DFT results

Compound; Symmetry; System; Method; Surface energy [J/m^2]
NiAs-type magnesium selenide(10-11); -; -; r²SCAN; 0.66
HfTa2Sb; P42/mmc; (211) surface; r²SCAN; 1.67
CaSiTeO6; P6322; (0001) surface; r²SCAN; 1.14
tetragonal YBa2O4(001); I4/mmm; -; r²SCAN; 0.33